crystal & space group & functional & magnetization M [Bohr magnetons per atom] \\
\hline
TlK3P2 & Ibam, #72 & r2SCAN meta-GGA & 0.00 \\